formula & symmetry & system & functional & mean density of states in a window of roughly ±0.4 eV centred on E$_{F}$ [states/eV per atom] \\
\hline
intermetallic Ba$_{2}$Ag & P31m & substitutional cadmium impurity at the silver site (site 1 of 2), sublattice concentration 1/9 & HSE06 & 1.008 \\
hafnium zirconium tantalum selenide HfZr$_{2}$TaSe$_{8}$ & P2/m & - & rVV10 & 0.328 \\